Relaxed structures from a DFT study of Mn substituting for Si at the coincidence interface of Si-terminated CoSi2(111) with N-terminated wurtzite AlN(000-1)

They can include metastable forms and reference structures, such as a clean host or a free molecule. Learned potentials proposed many of the starting structures, and made any amorphous part.

A periodic cell (Al52Co36MnN52Si71, net moment 4.4 μB), relaxed in r2SCAN with the first 53 atoms held:
212
Lattice="11.2757 0 0 -5.6379 9.765 0 -1.1469 0.1713 22.6088" pbc="T T T"
Co 1.336 0.037 0.411
Co 5.09 0.062 0.425
Co 3.143 3.246 0.444
Co -0.554 3.274 0.433
Co -2.417 6.636 0.377
Co 5.113 6.554 0.401
Co 3.284 9.759 0.373
Co 6.971 3.286 0.582
Si -0.534 5.492 1.172
Si 3.195 5.456 1.185
Si 1.358 8.713 1.197
Si 5.07 2.213 1.343
Si 8.859 2.172 1.307
Si 6.989 5.485 1.274
Si 5.119 8.709 1.316
Si -2.42 8.757 1.317
Si 1.305 2.182 1.351
N 0.176 6.709 19.482
N 4.488 2.232 19.63
N 7.559 2.936 19.614
N -0.649 3.712 19.625
N 2.351 4.533 19.625
N 5.415 5.24 19.62
N -2.798 5.924 19.609
N 3.19 7.514 19.621
N -2.012 8.928 19.637
N 0.988 9.7 19.614
N 9.715 0.719 19.677
N 1.488 1.466 19.693
N -5.023 8.213 19.681
Al 6.229 1.706 20.177
Al 4.09 4 20.186
Al 7.144 4.7 20.184
Al -1.04 5.482 20.207
Al 1.856 6.281 20.202
Al -0.272 8.388 20.196
Al 3.259 0.918 20.273
Al -1.973 2.517 20.271
Al 1.117 3.248 20.291
Al 4.889 6.96 20.266
Al -3.301 7.631 20.295
Al 2.716 9.279 20.291
Al 0.179 0.21 20.4
Si 0.177 4.501 22.486
Si -5.459 7.832 22.547
Si 2.111 7.807 22.468
Si -1.71 7.852 22.473
Si -1.66 1.294 22.553
Si 2.057 1.276 22.568
Si 5.848 1.311 22.583
Si 3.943 4.515 22.59
Si -3.594 4.557 22.588
Co 0.189 6.721 22.59
Si -2.423 6.588 2.749
Si 1.345 6.573 2.723
Si 1.342 0.04 2.791
Si 8.864 0.042 2.754
Si 5.09 0.058 2.776
Si -0.532 3.288 2.78
Si 3.202 3.271 2.801
Si 5.1 6.575 2.756
Si 6.974 3.29 2.851
Co -0.518 5.503 3.45
Co 3.2 5.482 3.444
Co 6.973 5.5 3.522
Co 1.334 8.728 3.485
Co 1.33 2.178 3.634
Co 5.079 2.192 3.637
Co 8.88 2.19 3.579
Co -2.409 8.744 3.594
Co 5.085 8.748 3.587
Si -2.406 4.404 4.225
Si 1.337 4.386 4.28
Si 5.082 4.412 4.286
Si 3.206 7.643 4.317
Si -4.308 7.673 4.33
Si -0.531 7.661 4.337
Si -0.542 1.123 4.441
Si 6.998 1.119 4.372
Si 3.2 1.121 4.468
Si -0.507 5.529 5.748
Si 3.193 5.486 5.736
Si 8.892 2.218 5.839
Si 6.952 5.558 5.771
Si 1.36 8.74 5.797
Si 1.334 2.142 5.935
Si 5.095 2.217 5.888
Si -2.409 8.758 5.878
Si 5.053 8.802 5.888
Co -2.426 4.487 6.492
Co 1.348 4.408 6.566
Co 5.085 4.451 6.615
Co 3.155 7.622 6.618
Co -4.324 7.762 6.648
Co -0.491 7.664 6.725
Co 7.078 1.145 6.786
Co -0.569 1.145 6.943
Co 3.189 1.073 6.94
Si -0.554 3.411 7.143
Si 7.007 3.37 7.107
Si 5.067 6.62 7.141
Si 5.176 0.087 7.217
Si 3.193 3.319 7.232
Si -2.451 6.612 7.17
Si 1.348 6.465 7.465
Si 3.216 9.64 7.556
Si -4.322 9.771 7.805
Si 5.164 3.735 8.795
Si -2.452 4.047 8.77
Si 1.416 4.204 8.869
Si 3.213 7.245 8.884
Si -4.487 7.389 8.896
Si 6.954 0.5 9.022
Si -0.576 7.126 8.953
Si -0.748 0.756 9.176
Co 7.074 2.703 9.231
Co 5.093 5.894 9.23
Co -0.548 3.024 9.304
Co -0.86 9.35 9.307
Co 3.261 2.71 9.364
Co -2.58 6.184 9.35
Co 1.506 6.199 10.084
Co 3.04 9.189 10.134
Si 6.969 4.858 10.194
Si 5.343 1.694 10.304
Si 8.916 2.06 10.337
Si -0.742 5.123 10.292
Co -4.85 9.436 10.277
Mn 3.022 0.72 10.426
Si 1.206 2.327 10.441
Si 3.518 4.672 10.352
Si 4.956 7.685 10.516
Si -2.862 8.1 10.461
Si 0.726 8.35 10.503
N 7.049 4.751 12.046
N 6.037 1.724 12.097
N 9.163 2.35 12.117
N 3.959 4.12 12.109
N -1.046 5.326 12.098
N 1.061 3.03 12.164
N 1.903 6.176 12.204
N 4.95 7.099 12.221
N -3.126 7.71 12.233
N -0.06 8.435 12.177
N 2.774 9.229 12.224
N 0.232 0.151 12.292
N 3.212 0.911 12.351
Al 7.421 2.95 12.627
Al -2.807 5.906 12.638
Al 9.758 0.61 12.742
Al -0.702 3.547 12.672
Al 5.323 5.299 12.686
Al 0.221 6.647 12.743
Al 4.378 2.3 12.761
Al 2.236 4.444 12.771
Al 3.147 7.482 12.754
Al -4.922 8.238 12.817
Al -1.833 8.975 12.794
Al 1.089 9.799 12.784
Al 1.489 1.337 12.892
N 7.516 2.954 14.561
N -0.697 3.648 14.584
N 5.366 5.224 14.6
N -2.847 5.92 14.566
N 0.159 6.689 14.641
N 9.735 0.688 14.658
N 4.483 2.252 14.661
N 2.306 4.432 14.66
N 3.205 7.462 14.663
N -4.98 8.188 14.701
N -1.942 8.953 14.679
N 1.044 9.754 14.666
N 1.484 1.428 14.755
Al 6.222 1.734 15.235
Al -2.015 2.43 15.206
Al 4.058 3.989 15.247
Al 7.106 4.705 15.189
Al -1.13 5.407 15.186
Al 1.909 6.203 15.217
Al 4.95 6.971 15.241
Al -3.249 7.678 15.237
Al -0.228 8.458 15.24
Al 2.785 9.225 15.239
Al 0.18 0.175 15.287
Al 3.228 0.944 15.27
Al 1.027 3.176 15.27
N 6.235 1.716 17.137
N -1.994 2.45 17.119
N 4.077 3.98 17.146
N 7.119 4.704 17.104
N -1.123 5.426 17.078
N 1.922 6.219 17.103
N 4.948 6.973 17.145
N -3.281 7.688 17.14
N -0.256 8.465 17.118
N 2.775 9.233 17.141
N 0.177 0.192 17.186
N 3.217 0.943 17.17
N 1.049 3.202 17.162
Al 0.175 6.699 17.628
Al 4.498 2.217 17.73
Al 7.555 2.951 17.712
Al -0.685 3.695 17.724
Al 2.336 4.483 17.725
Al 5.393 5.229 17.719
Al -2.834 5.94 17.708
Al 3.206 7.483 17.717
Al -1.992 8.945 17.732
Al 1.033 9.713 17.714
Al 9.72 0.702 17.764
Al 1.477 1.446 17.775
Al -5.017 8.209 17.766

A periodic cell (Al52Co36MnN52Si71, net moment 4.9 μB), relaxed in r2SCAN with the first 53 atoms held:
212
Lattice="11.2757 0 0 -5.6379 9.765 0 -1.1469 0.1713 22.6088" pbc="T T T"
Co 1.336 0.037 0.411
Co 5.09 0.062 0.425
Co 3.143 3.246 0.444
Co -0.554 3.274 0.433
Co -2.417 6.636 0.377
Co 5.113 6.554 0.401
Co 3.284 9.759 0.373
Co 6.971 3.286 0.582
Si -0.534 5.492 1.172
Si 3.195 5.456 1.185
Si 1.358 8.713 1.197
Si 5.07 2.213 1.343
Si 8.859 2.172 1.307
Si 6.989 5.485 1.274
Si 5.119 8.709 1.316
Si -2.42 8.757 1.317
Si 1.305 2.182 1.351
N 0.176 6.709 19.482
N 4.488 2.232 19.63
N 7.559 2.936 19.614
N -0.649 3.712 19.625
N 2.351 4.533 19.625
N 5.415 5.24 19.62
N -2.798 5.924 19.609
N 3.19 7.514 19.621
N -2.012 8.928 19.637
N 0.988 9.7 19.614
N 9.715 0.719 19.677
N 1.488 1.466 19.693
N -5.023 8.213 19.681
Al 6.229 1.706 20.177
Al 4.09 4 20.186
Al 7.144 4.7 20.184
Al -1.04 5.482 20.207
Al 1.856 6.281 20.202
Al -0.272 8.388 20.196
Al 3.259 0.918 20.273
Al -1.973 2.517 20.271
Al 1.117 3.248 20.291
Al 4.889 6.96 20.266
Al -3.301 7.631 20.295
Al 2.716 9.279 20.291
Al 0.179 0.21 20.4
Si 0.177 4.501 22.486
Si -5.459 7.832 22.547
Si 2.111 7.807 22.468
Si -1.71 7.852 22.473
Si -1.66 1.294 22.553
Si 2.057 1.276 22.568
Si 5.848 1.311 22.583
Si 3.943 4.515 22.59
Si -3.594 4.557 22.588
Co 0.189 6.721 22.59
Si -2.425 6.579 2.744
Si 1.346 6.566 2.715
Si 1.341 0.034 2.786
Si 8.867 0.033 2.754
Si 5.086 0.053 2.777
Si -0.535 3.271 2.777
Si 3.201 3.261 2.803
Si 5.104 6.569 2.753
Si 6.973 3.277 2.851
Co -0.518 5.486 3.422
Co 3.206 5.479 3.429
Co 6.971 5.489 3.522
Co 1.335 8.721 3.477
Co 1.324 2.165 3.628
Co 5.079 2.183 3.636
Co 8.876 2.174 3.579
Co -2.416 8.736 3.583
Co 5.093 8.741 3.587
Si -2.402 4.391 4.208
Si 1.343 4.381 4.257
Si 5.081 4.399 4.288
Si -0.533 7.642 4.301
Si 3.209 7.635 4.304
Si -4.306 7.659 4.333
Si -0.545 1.112 4.449
Si 6.993 1.106 4.381
Si 3.196 1.107 4.468
Si -0.504 5.491 5.711
Si 3.198 5.475 5.719
Si 8.893 2.189 5.843
Si 6.959 5.529 5.772
Si 1.353 8.724 5.795
Si 1.325 2.124 5.928
Si 5.077 2.177 5.897
Si -2.411 8.732 5.867
Si 5.066 8.79 5.896
Co -2.407 4.442 6.465
Co 1.369 4.387 6.509
Co 5.081 4.43 6.612
Co -0.489 7.619 6.631
Co 3.169 7.615 6.593
Co -4.317 7.724 6.659
Co 7.064 1.115 6.799
Co 3.175 1.049 6.907
Co -0.595 1.123 6.961
Si 7.015 3.352 7.09
Si 5.065 6.597 7.14
Si -0.51 3.407 7.167
Si -2.43 6.569 7.155
Si 3.184 3.29 7.273
Si -0.499 9.784 7.276
Si 1.326 6.457 7.424
Si 3.195 9.611 7.566
Si -4.341 9.759 7.766
Si 5.208 3.723 8.768
Si -2.422 4.113 8.755
Si 3.191 7.237 8.841
Si -0.647 7.316 8.908
Si -4.504 7.411 8.923
Si 6.936 0.534 9.021
Mn 1.464 4.309 8.95
Si -0.795 0.69 9.221
Co 7.133 2.737 9.228
Co 5.071 5.891 9.243
Co -0.586 2.966 9.301
Co 3.43 2.465 9.382
Co -2.564 6.242 9.357
Co -1.013 9.597 9.436
Co 1.431 6.448 10.12
Co 2.902 9.103 10.147
Si 6.986 4.884 10.186
Si 5.456 1.793 10.349
Si -0.686 5.181 10.253
Co -4.797 9.465 10.27
Si 8.921 2.079 10.354
Si 1.238 2.411 10.419
Si 3.583 4.491 10.36
Si 4.912 7.736 10.501
Si -2.87 8.118 10.476
Si 0.566 8.496 10.541
Si 2.929 0.716 10.611
N 7.06 4.778 12.045
N 6.035 1.758 12.128
N 9.164 2.365 12.13
N 3.974 4.104 12.141
N -1.032 5.35 12.082
N 1.081 3.032 12.172
N 1.9 6.219 12.226
N 4.949 7.124 12.209
N -3.11 7.747 12.25
N -0.102 8.487 12.244
N 2.76 9.252 12.248
N 0.229 0.169 12.293
N 3.196 0.92 12.387
Al 7.432 2.984 12.644
Al -2.79 5.928 12.631
Al 9.753 0.624 12.748
Al -0.694 3.571 12.658
Al 5.327 5.323 12.677
Al 4.379 2.316 12.813
Al 2.237 4.481 12.76
Al 0.22 6.678 12.751
Al 3.145 7.506 12.757
Al -4.926 8.255 12.813
Al 1.093 9.822 12.82
Al 1.457 1.361 12.935
Al -1.84 8.985 12.876
N 7.516 2.97 14.572
N -0.694 3.665 14.577
N 5.366 5.239 14.597
N -2.846 5.937 14.564
N 9.737 0.702 14.665
N 4.479 2.258 14.691
N 2.307 4.447 14.657
N 0.153 6.708 14.653
N 3.21 7.48 14.671
N -4.981 8.201 14.702
N -1.951 8.97 14.731
N 1.043 9.773 14.694
N 1.478 1.441 14.783
Al -2.01 2.446 15.207
Al 7.106 4.723 15.191
Al -1.13 5.421 15.187
Al 1.91 6.219 15.212
Al 4.95 6.984 15.244
Al 2.789 9.238 15.249
Al 0.174 0.183 15.301
Al 3.219 0.96 15.307
Al 6.225 1.751 15.257
Al 1.026 3.199 15.276
Al 4.056 4.008 15.253
Al -3.258 7.685 15.253
Al -0.226 8.47 15.263
N 6.236 1.726 17.15
N -1.992 2.458 17.12
N 4.077 3.99 17.15
N 7.119 4.712 17.105
N -1.125 5.432 17.079
N 1.922 6.227 17.102
N 4.949 6.98 17.147
N -3.285 7.693 17.15
N -0.255 8.472 17.133
N 2.776 9.242 17.148
N 0.175 0.198 17.194
N 3.214 0.953 17.192
N 1.048 3.213 17.166
Al 0.176 6.704 17.63
Al 4.498 2.227 17.737
Al 7.557 2.96 17.715
Al -0.685 3.704 17.727
Al 2.335 4.493 17.727
Al 5.393 5.237 17.722
Al -2.835 5.945 17.712
Al 3.206 7.489 17.718
Al -1.993 8.95 17.738
Al 1.035 9.72 17.72
Al 9.719 0.71 17.768
Al 1.472 1.455 17.781
Al -5.019 8.214 17.772

A periodic cell (Al52Co36MnN52Si71, net moment 5.1 μB), relaxed in r2SCAN with the first 53 atoms held:
212
Lattice="11.2757 0 0 -5.6379 9.765 0 -1.1469 0.1713 22.6088" pbc="T T T"
Co 1.336 0.037 0.411
Co 5.09 0.062 0.425
Co 3.143 3.246 0.444
Co -0.554 3.274 0.433
Co -2.417 6.636 0.377
Co 5.113 6.554 0.401
Co 3.284 9.759 0.373
Co 6.971 3.286 0.582
Si -0.534 5.492 1.172
Si 3.195 5.456 1.185
Si 1.358 8.713 1.197
Si 5.07 2.213 1.343
Si 8.859 2.172 1.307
Si 6.989 5.485 1.274
Si 5.119 8.709 1.316
Si -2.42 8.757 1.317
Si 1.305 2.182 1.351
N 0.176 6.709 19.482
N 4.488 2.232 19.63
N 7.559 2.936 19.614
N -0.649 3.712 19.625
N 2.351 4.533 19.625
N 5.415 5.24 19.62
N -2.798 5.924 19.609
N 3.19 7.514 19.621
N -2.012 8.928 19.637
N 0.988 9.7 19.614
N 9.715 0.719 19.677
N 1.488 1.466 19.693
N -5.023 8.213 19.681
Al 6.229 1.706 20.177
Al 4.09 4 20.186
Al 7.144 4.7 20.184
Al -1.04 5.482 20.207
Al 1.856 6.281 20.202
Al -0.272 8.388 20.196
Al 3.259 0.918 20.273
Al -1.973 2.517 20.271
Al 1.117 3.248 20.291
Al 4.889 6.96 20.266
Al -3.301 7.631 20.295
Al 2.716 9.279 20.291
Al 0.179 0.21 20.4
Si 0.177 4.501 22.486
Si -5.459 7.832 22.547
Si 2.111 7.807 22.468
Si -1.71 7.852 22.473
Si -1.66 1.294 22.553
Si 2.057 1.276 22.568
Si 5.848 1.311 22.583
Si 3.943 4.515 22.59
Si -3.594 4.557 22.588
Co 0.189 6.721 22.59
Si -2.41 6.574 2.745
Si 1.357 6.568 2.72
Si 1.355 0.027 2.793
Si 5.099 0.048 2.777
Si 8.872 0.024 2.754
Si -0.523 3.272 2.776
Si 3.222 3.27 2.798
Si 6.98 3.276 2.846
Si 5.109 6.562 2.752
Co -0.498 5.49 3.44
Co 3.212 5.482 3.449
Co 6.98 5.487 3.52
Co 1.342 8.717 3.494
Co 1.354 2.175 3.602
Co 5.097 2.183 3.63
Co 8.882 2.167 3.562
Co -2.396 8.72 3.59
Co 5.098 8.724 3.582
Si -2.388 4.386 4.181
Si 1.358 4.372 4.274
Si 5.091 4.394 4.294
Si -0.517 7.64 4.348
Si 3.213 7.637 4.334
Si -4.29 7.653 4.332
Si -0.521 1.11 4.396
Si 7.006 1.099 4.383
Si 3.223 1.095 4.453
Si -0.466 5.488 5.742
Si 3.213 5.485 5.74
Si 8.906 2.158 5.827
Si 6.975 5.521 5.771
Si 1.358 8.724 5.824
Si 1.379 2.137 5.878
Si 5.12 2.161 5.888
Si -2.369 8.709 5.882
Si 5.091 8.763 5.873
Co -2.391 4.411 6.417
Co 1.407 4.368 6.564
Co 5.088 4.432 6.619
Co -0.464 7.598 6.726
Co 3.172 7.626 6.651
Co -4.292 7.696 6.657
Co -0.506 1.134 6.796
Co 7.08 1.111 6.813
Co 3.221 1.044 6.851
Si -0.528 3.376 7.103
Si 7.032 3.354 7.082
Si 3.247 3.238 7.24
Si -2.409 6.518 7.182
Si 5.078 6.598 7.159
Si -0.476 9.792 7.355
Si 1.385 6.427 7.501
Si 3.317 9.688 7.53
Si -4.295 9.759 7.659
Si -2.385 4.209 8.726
Si 5.215 3.729 8.789
Si 1.545 4.117 8.816
Si -4.477 7.371 8.901
Si 3.192 7.351 8.935
Si -0.571 0.951 9.043
Si -0.411 7.285 9.041
Si 7.096 0.565 9.054
Co 7.175 2.81 9.222
Co -0.475 3.187 9.302
Co 5.062 5.897 9.259
Co 3.435 2.472 9.383
Co -2.5 6.349 9.397
Co -0.826 9.51 9.533
Co 1.622 5.992 10.017
Co 3.434 9.449 9.975
Si 7.011 4.938 10.173
Si 5.533 1.782 10.345
Si 9.012 2.14 10.297
Si -0.714 5.245 10.313
Co -4.899 9.518 10.33
Si 1.23 2.331 10.409
Si 3.56 4.5 10.363
Si 4.984 7.71 10.511
Si -2.962 8.161 10.541
Si 2.965 0.703 10.596
Mn 1.18 8.383 10.646
N 7.057 4.804 12.035
N 6.033 1.791 12.13
N 9.171 2.394 12.101
N 1.075 3.041 12.137
N 3.954 4.116 12.14
N -1.054 5.375 12.116
N 2.678 9.234 12.127
N 1.856 6.247 12.168
N 4.92 7.127 12.218
N 0.193 0.183 12.332
N -3.18 7.762 12.292
N -0.182 8.481 12.338
N 3.18 0.93 12.379
Al 7.438 3.002 12.624
Al 9.692 0.626 12.697
Al -0.699 3.583 12.656
Al 2.215 4.503 12.739
Al 5.317 5.325 12.675
Al -2.814 5.953 12.658
Al 4.363 2.326 12.8
Al 0.175 6.719 12.778
Al 3.125 7.507 12.754
Al -4.968 8.268 12.847
Al 0.999 9.824 12.814
Al 1.443 1.373 12.934
Al -1.869 8.984 12.9
N 9.7 0.7 14.631
N 7.509 2.983 14.559
N -0.704 3.666 14.575
N 2.292 4.46 14.641
N 5.353 5.245 14.595
N -2.86 5.948 14.582
N 4.466 2.264 14.683
N 0.15 6.697 14.679
N 3.184 7.488 14.656
N -5.011 8.207 14.724
N 1.034 9.79 14.693
N 1.461 1.454 14.781
N -1.988 8.982 14.758
Al 6.216 1.764 15.25
Al -2.025 2.447 15.195
Al 4.042 4.012 15.245
Al 7.095 4.728 15.193
Al -1.142 5.421 15.195
Al 1.895 6.221 15.225
Al 4.927 6.987 15.248
Al -0.245 8.477 15.239
Al 0.146 0.196 15.288
Al 3.201 0.97 15.312
Al 1.015 3.209 15.274
Al -3.281 7.696 15.269
Al 2.765 9.247 15.25
N 6.228 1.732 17.146
N -2 2.459 17.113
N 4.068 3.993 17.144
N 7.109 4.714 17.106
N -1.135 5.433 17.085
N 1.919 6.229 17.108
N 4.935 6.981 17.148
N -0.263 8.476 17.124
N 2.768 9.243 17.147
N 0.161 0.206 17.187
N 3.203 0.961 17.196
N 1.041 3.22 17.164
N -3.299 7.695 17.161
Al 0.167 6.709 17.626
Al 4.49 2.232 17.736
Al 7.551 2.962 17.714
Al -0.693 3.705 17.726
Al 2.33 4.495 17.73
Al 5.384 5.238 17.721
Al -2.844 5.948 17.714
Al 3.197 7.492 17.722
Al -2 8.954 17.733
Al 1.023 9.722 17.715
Al 9.709 0.713 17.768
Al 1.463 1.46 17.78
Al -5.031 8.22 17.77

A periodic cell (Al52Co36MnN52Si71, net moment 5.3 μB), relaxed in r2SCAN with the first 53 atoms held:
212
Lattice="11.2757 0 0 -5.6379 9.765 0 -1.1469 0.1713 22.6088" pbc="T T T"
Co 1.336 0.037 0.411
Co 5.09 0.062 0.425
Co 3.143 3.246 0.444
Co -0.554 3.274 0.433
Co -2.417 6.636 0.377
Co 5.113 6.554 0.401
Co 3.284 9.759 0.373
Co 6.971 3.286 0.582
Si -0.534 5.492 1.172
Si 3.195 5.456 1.185
Si 1.358 8.713 1.197
Si 5.07 2.213 1.343
Si 8.859 2.172 1.307
Si 6.989 5.485 1.274
Si 5.119 8.709 1.316
Si -2.42 8.757 1.317
Si 1.305 2.182 1.351
N 0.176 6.709 19.482
N 4.488 2.232 19.63
N 7.559 2.936 19.614
N -0.649 3.712 19.625
N 2.351 4.533 19.625
N 5.415 5.24 19.62
N -2.798 5.924 19.609
N 3.19 7.514 19.621
N -2.012 8.928 19.637
N 0.988 9.7 19.614
N 9.715 0.719 19.677
N 1.488 1.466 19.693
N -5.023 8.213 19.681
Al 6.229 1.706 20.177
Al 4.09 4 20.186
Al 7.144 4.7 20.184
Al -1.04 5.482 20.207
Al 1.856 6.281 20.202
Al -0.272 8.388 20.196
Al 3.259 0.918 20.273
Al -1.973 2.517 20.271
Al 1.117 3.248 20.291
Al 4.889 6.96 20.266
Al -3.301 7.631 20.295
Al 2.716 9.279 20.291
Al 0.179 0.21 20.4
Si 0.177 4.501 22.486
Si -5.459 7.832 22.547
Si 2.111 7.807 22.468
Si -1.71 7.852 22.473
Si -1.66 1.294 22.553
Si 2.057 1.276 22.568
Si 5.848 1.311 22.583
Si 3.943 4.515 22.59
Si -3.594 4.557 22.588
Co 0.189 6.721 22.59
Si -2.421 6.571 2.745
Si 1.35 6.554 2.713
Si 3.238 9.785 2.744
Si 1.339 0.03 2.787
Si 5.088 0.043 2.775
Si -0.533 3.251 2.773
Si 3.202 3.252 2.806
Si 6.967 3.267 2.849
Si 5.098 6.558 2.757
Co -0.507 5.459 3.413
Co 3.198 5.463 3.45
Co 6.97 5.482 3.519
Co 1.348 8.714 3.457
Co 1.327 2.162 3.641
Co 5.079 2.172 3.638
Co 8.872 2.154 3.569
Co -2.424 8.73 3.574
Co 5.097 8.727 3.595
Si -2.4 4.375 4.166
Si 1.342 4.363 4.294
Si 5.08 4.388 4.291
Si -4.303 7.649 4.345
Si -0.526 7.627 4.26
Si 3.206 7.626 4.313
Si -0.547 1.101 4.443
Si 6.987 1.086 4.378
Si 3.198 1.096 4.471
Si -0.5 5.46 5.7
Si 3.182 5.46 5.749
Si 8.865 2.147 5.831
Si 6.953 5.518 5.769
Si 1.356 8.71 5.776
Si 1.331 2.116 5.94
Si 5.089 2.136 5.904
Si -2.409 8.717 5.853
Si 5.069 8.771 5.901
Co -2.435 4.4 6.401
Co -0.483 7.59 6.515
Co 1.36 4.373 6.617
Co 5.08 4.422 6.609
Co 3.166 7.6 6.611
Co -4.305 7.697 6.69
Co 7.05 1.075 6.811
Co 3.19 1.04 6.904
Co -0.602 1.109 6.946
Si 7.003 3.317 7.087
Si -0.575 3.378 7.118
Si -2.368 6.534 7.131
Si 5.062 6.588 7.133
Si 3.207 3.262 7.265
Si -0.509 9.683 7.314
Si 1.299 6.494 7.462
Si 3.191 9.598 7.607
Si -4.34 9.793 7.72
Si -2.431 4.137 8.697
Si 5.194 3.747 8.777
Si 1.457 4.25 8.911
Si 3.235 7.232 8.859
Mn -0.696 7.327 8.896
Si 6.92 0.531 9.05
Si -4.559 7.618 8.963
Si -0.76 0.797 9.209
Co 7.134 2.756 9.244
Co 5.173 5.934 9.249
Co -0.535 3.113 9.299
Co -2.784 6.24 9.317
Co 3.384 2.586 9.414
Co -1.006 9.675 9.482
Co 1.523 6.297 10.077
Si 6.986 4.825 10.25
Co 2.93 9.101 10.151
Si 8.945 2.164 10.339
Si 3.586 4.63 10.346
Si -0.816 5.28 10.263
Co -4.808 9.55 10.3
Si 5.457 1.834 10.364
Si 1.199 2.374 10.425
Si -2.806 8.159 10.443
Si 4.901 7.79 10.527
Si 0.572 8.441 10.524
Si 2.936 0.784 10.612
N 6.039 1.785 12.144
N 9.172 2.393 12.124
N 3.966 4.154 12.13
N 7.057 4.779 12.088
N -1.062 5.379 12.096
N 1.072 3.063 12.156
N 1.893 6.22 12.227
N 4.954 7.147 12.219
N -3.101 7.78 12.227
N -0.086 8.493 12.243
N 2.765 9.267 12.246
N 0.231 0.197 12.308
N 3.195 0.958 12.393
Al -2.806 5.962 12.646
Al 9.752 0.645 12.746
Al 7.44 2.991 12.67
Al -0.698 3.603 12.657
Al 5.325 5.348 12.695
Al 4.38 2.352 12.81
Al 2.236 4.494 12.77
Al 0.213 6.69 12.756
Al 3.14 7.52 12.757
Al -4.914 8.28 12.812
Al 1.093 9.835 12.808
Al 1.458 1.393 12.941
Al -1.832 9.011 12.865
N 7.523 2.982 14.588
N -0.693 3.682 14.578
N 5.365 5.254 14.608
N -2.851 5.959 14.573
N 9.736 0.717 14.665
N 4.481 2.28 14.69
N 2.307 4.458 14.664
N 0.154 6.719 14.656
N 3.207 7.491 14.671
N -4.978 8.217 14.701
N -1.948 8.988 14.723
N 1.043 9.787 14.689
N 1.477 1.461 14.786
Al -2.006 2.459 15.214
Al 7.107 4.737 15.197
Al -1.133 5.436 15.19
Al 1.909 6.231 15.216
Al 4.95 7.001 15.245
Al 2.787 9.251 15.246
Al 0.174 0.198 15.299
Al 3.221 0.977 15.303
Al 6.226 1.762 15.257
Al 1.024 3.214 15.283
Al 4.056 4.023 15.262
Al -3.256 7.706 15.257
Al -0.225 8.485 15.259
N -1.99 2.466 17.124
N 7.119 4.721 17.109
N -1.126 5.44 17.08
N 1.923 6.234 17.104
N 4.949 6.989 17.148
N -0.255 8.48 17.131
N 2.776 9.249 17.146
N 0.175 0.206 17.193
N 3.214 0.961 17.189
N 6.235 1.733 17.151
N 1.047 3.222 17.17
N 4.077 3.998 17.155
N -3.284 7.703 17.152
Al 0.175 6.711 17.63
Al 4.498 2.234 17.738
Al 7.557 2.966 17.716
Al -0.686 3.711 17.73
Al 2.335 4.5 17.73
Al 5.393 5.245 17.723
Al -2.835 5.954 17.713
Al 3.206 7.497 17.718
Al -1.992 8.958 17.739
Al 1.035 9.726 17.72
Al 9.719 0.716 17.769
Al 1.473 1.462 17.781
Al -5.019 8.223 17.773
